Computed values

Within r2SCAN+rVV10, Si2Cl6/α-cristobalite SiO2(101) with 4.9 Si–CH3 nm⁻² (0.61 intact molecules per nm²) is found to have an energy cost of deforming the surface to its adsorbed geometry of 0.01 eV, an adsorbate distortion energy of 0.00 eV, an adsorbate-surface interaction energy relative to the deformed fragments of -0.40 eV and a nonlocal dispersion contribution to the adsorption energy of -0.32 eV. Within r2SCAN+rVV10, VOCl3 on hydroxylated α-Al2O3(0001) with 15.3 bridging OH per nm² (0.73 intact molecules per nm²) is found to have an energy cost of deforming the surface to its adsorbed geometry of 0.01 eV, an adsorbate distortion energy of 0.04 eV, an adsorbate-surface interaction energy relative to the deformed fragments of -0.57 eV, a nonlocal dispersion contribution to the adsorption energy of -0.31 eV, an adsorption-induced change in zero-point energy of 0.01 eV and a harmonic wavenumber of the highest-frequency adsorbate mode of 1091 cm-1. HfCl4 adsorbed on Br-terminated Si(100)-(2×1) with one Br per dimer atom (0.85 intact molecules per nm²) was studied in r2SCAN+rVV10, where its energy cost of deforming the surface to its adsorbed geometry equals 0.00 eV, its adsorbate distortion energy equals 0.01 eV, its adsorbate-surface interaction energy relative to the deformed fragments equals -0.38 eV, its nonlocal dispersion contribution to the adsorption energy equals -0.27 eV, its adsorption-induced change in zero-point energy equals 0.01 eV and its harmonic wavenumber of the highest-frequency adsorbate mode equals 397 cm-1. Within r2SCAN+rVV10, B2H6/fluorinated m-HfO2(-111) (18.3 F nm⁻²) (0.76 intact molecules per nm²) (remark: the surface is metastable, as it has a lower form) is found to have an energy cost of deforming the surface to its adsorbed geometry of 0.11 eV, an adsorbate distortion energy of 0.03 eV, an adsorbate-surface interaction energy relative to the deformed fragments of -0.52 eV and a nonlocal dispersion contribution to the adsorption energy of -0.23 eV.